crystal  case  theory  remark  result
surface step PtO(acac)* → PtO* + acac* on the Pt(111) surface  acac: acetylacetonate  RPBE//rev-vdW-DF2  -  activation energy from the adsorbed reactant 0.97 eV
breakdown of CHCHCCHCHC already adsorbed on rhodium (100) into CHCHCCHCH* and adsorbed C  -  rev-vdW-DF2  this method missed its lab check  activation energy from the adsorbed reactant 0.72 eV
splitting of CH2CH* into CH2* and CH* on the NiAl(100) surface with aluminum as the outermost layer  -  RPBE//rev-vdW-DF2  only an estimate, as no saddle converged  activation energy from the adsorbed reactant 1.48 eV
reaction Ta((CH3)3CN)(N(CH3)2)3* → Ta(N(CH3)2)3* + (CH3)3CN* on N-terminated ε-TaN(10-11)  -  r2SCAN+rVV10//rev-vdW-DF2  the same calculation in rev-vdW-DF2 missed its lab check; a much lower path may exist  activation energy from the adsorbed reactant 1.25 eV; transition-state energy relative to the gas-phase reactant -3.34 eV
Al(acac)(CH3)* → Al(CH3)* + acac* on the Al-terminated Ni2Al3(10-11) surface  acac: acetylacetonate  r2SCAN+rVV10//rev-vdW-DF2  the same calculation in rev-vdW-DF2 missed its lab check; the barrier may be too low, as DFT didn't follow the whole path; DFT didn't follow the whole path  activation energy from the adsorbed reactant 1.11 eV
H2* → 2H* step on Ir(111) precovered with N,N'-dimethylacetamidinate (Me-amd) at 2.5 per nm²  1.61 nm² cell, Me-amd: N,N'-dimethylacetamidinate  RPBE//rev-vdW-DF2  the saddle is mainly another motion than the bond's breaking  activation energy from the adsorbed reactant 0.15 eV; reverse reaction barrier with respect to separately adsorbed products 0.77 eV; transition-state energy relative to the gas-phase reactant 0.20 eV
the reaction Al(N(CH3)2)(dmap)* → Al(dmap)* + N(CH3)2* on Al/Cu-terminated η2-CuAl(001) (axes b < c < a)  dmap: 1-dimethylamino-2-propoxide  rev-vdW-DF2  this method missed its lab check  activation energy from the adsorbed reactant 1.19 eV
splitting of SiBrN(CH3)2* into N(CH3)2* and SiBr* on the Mo5Si3(110) surface with silicon as the outermost layer  -  optB88-vdW//rev-vdW-DF2  the same calculation in rev-vdW-DF2 missed its lab check  activation energy from the adsorbed reactant 0.93 eV
Co(CO)3(NO)* → Co(CO)2(NO)* + CO* on the Al/Co-terminated CoAl(110) surface with 14.3 preadsorbed Al atoms/nm²  0.91 nm² cell  optB88-vdW//rev-vdW-DF2  the same calculation in rev-vdW-DF2 missed its lab check on clean surfaces' barriers; the surface itself rearranges; the layer rearranges into a lower form than its reference; an adsorbed state may be short-lived; only an estimate, as no saddle converged  activation energy from the adsorbed reactant 0.21 eV
*(CH3)2NNH2 → *CH3N(CH2)NH2 + *H on Ru(0001) predosed with fluorine to 11.8 atoms nm⁻²  1.02 nm² cell  optB88-vdW//rev-vdW-DF2  the same calculation in rev-vdW-DF2 missed its lab check on clean surfaces' barriers; the barrier may be too high, as the path starts above the reactants' lowest state  activation energy from the adsorbed reactant 1.03 eV; transition-state energy relative to that on the clean surface, both referenced to the gas phase -0.14 eV
the reaction Ru(cyclo[CCHCHCHCH])(Cp)* → Ru(Cp)* + cyclo[CCHCHCHCH]* on Al/Ru-terminated RuAl(110)  -  RPBE//rev-vdW-DF2  an adsorbate's ring lies on the surface, and has nearly left its metal; the barrier may be too low, as DFT didn't follow the whole path  activation energy from the adsorbed reactant 0.74 eV
reaction SiH3N(CH3)2* → SiH2N(CH3)2* + H* on Si-terminated MnP-type RhSi(011) (axes b < a < c) precovered with 3.8 PF3 per nm²  1.58 nm² cell  RPBE//rev-vdW-DF2  the layer rearranges into a higher form than its reference, and a lower one may exist; an adsorbed state may be short-lived; it may split as it lands; the reactant is unbound in this method, so this means little  activation energy from the adsorbed reactant 0.04 eV
the reaction AlH(CH3)2* → Al(CH3)2* + H* on Al-terminated θ-CuAl2(001) precovered with 9.6 Cl per nm²  1.46 nm² cell  rev-vdW-DF2  this method missed its lab check on clean surfaces' barriers; the surface itself rearranges; the layer rearranges into a higher form than its reference, and a lower one may exist; the layer has a lower arrangement that the search missed; may include a further rebuilding of the surface  activation energy from the adsorbed reactant 0.25 eV
the reaction MoO2Cl2* → MoO2Cl* + Cl* on Si-terminated Mo3Si(110) precovered with 11.8 O per nm²  1.35 nm² cell  r2SCAN+rVV10//rev-vdW-DF2  the same calculation in rev-vdW-DF2 missed its lab check on clean surfaces' barriers; the surface itself rearranges; the layer rearranges into a higher form than its reference, and a lower one may exist; it may split as it lands; the layer has a lower arrangement that the search missed  activation energy from the adsorbed reactant 0.39 eV
Mo(C6H6)(CO)3* → Mo(C6H6)(CO)2* + CO* on Mo(110) precovered with 11.4 H atoms/nm²  1.75 nm² cell  optB88-vdW//rev-vdW-DF2  the same calculation in rev-vdW-DF2 missed its lab check on clean surfaces' barriers; the barrier may be too high, as the path starts above the reactants' lowest state; only an estimate, as no saddle converged  activation energy from the adsorbed reactant 0.81 eV; transition-state energy relative to the gas-phase reactant -3.42 eV; transition-state energy relative to that on the clean surface, both referenced to the gas phase 1.15 eV
reaction Pt(MeCp)(CH3)2* → Pt(MeCp)(CH3)* + CH3* on Si-terminated PtSi(011) (axes b < a < c)  -  optB88-vdW//rev-vdW-DF2  the same calculation in rev-vdW-DF2 missed its lab check  activation energy from the adsorbed reactant 0.63 eV
the reaction AlH(N(CH3)3)* → Al(N(CH3)3)* + H* on Al-terminated D023-ZrAl3(110)  -  r2SCAN+rVV10//rev-vdW-DF2  the same calculation in rev-vdW-DF2 missed its lab check  activation energy from the adsorbed reactant 0.41 eV
BH2N(C(CH3)(NCH(CH3)2))(CH(CH3)2)* → iPr-amd* + BH2* on Cu(111)  iPr-amd: N,N'-diisopropylacetamidinate  optB88-vdW//rev-vdW-DF2  the same calculation in rev-vdW-DF2 missed its lab check; a lower, chelated state may have been missed  activation energy from the adsorbed reactant 1.18 eV
SiH2I2* → SiH2I* + I* elementary reaction on Si-terminated NbSi2 ((10-12) facet) with an I precoverage of 5.2 per nm²  1.53 nm² cell  RPBE//rev-vdW-DF2  the surface itself rearranges; a lower path, on which other bonds change too, may exist; the reactant is unbound in this method, so this means little  activation energy from the adsorbed reactant 1.49 eV
reaction Mo((CH3)3CN)2(N(CH3)2)2* → Mo((CH3)3CN)2(N(CH3)2)* + N(CH3)2* on Si-terminated tetragonal MoSi2(112) precovered with 2.4 N(CH3)2 per nm²  1.65 nm² cell  r2SCAN+rVV10//rev-vdW-DF2  the same calculation in rev-vdW-DF2 missed its lab check on clean surfaces' barriers; the surface itself rearranges; the layer rearranges into a higher form than its reference, and a lower one may exist  activation energy from the adsorbed reactant 0.97 eV; transition-state energy relative to the gas-phase reactant -1.70 eV
TiSi2(111) surface reaction SiH3N(CH3)2* → SiH2N(CH3)2* + H* (C54 structure, Si-terminated slab, 5.9 at./nm² of preadsorbed I)  1.36 nm² cell  r2SCAN+rVV10//rev-vdW-DF2  the same calculation in rev-vdW-DF2 missed its lab check on clean surfaces' barriers; an adsorbed state may be short-lived; the layer has a lower arrangement that the search missed; the saddle has no imaginary mode on a rigid slab; the surface itself rearranges  activation energy from the adsorbed reactant 0.77 eV
bond-breaking step that turns adsorbed SiHI2 into adsorbed SiI2 plus hydrogen adatom on Si/Ti-terminated Ti5Si3(0001)  -  RPBE//rev-vdW-DF2  the program warned about an electronic state  activation energy from the adsorbed reactant 0.47 eV
the reaction CH3CCH2* → CH3CCH* + H* on Ni/Si-terminated NiSi(010) (axes b < a < c)  -  RPBE//rev-vdW-DF2  -  activation energy from the adsorbed reactant 0.65 eV
elementary step HCl* → Cl* + H* on the Si-terminated TaSi2(10-12) surface bearing 5.2 pre-adsorbed Cl per nm²  1.53 nm² cell  RPBE//rev-vdW-DF2  -  activation energy from the adsorbed reactant 0.43 eV; reverse reaction barrier with respect to separately adsorbed products 1.61 eV; transition-state energy relative to that on the clean surface, both referenced to the gas phase 0.22 eV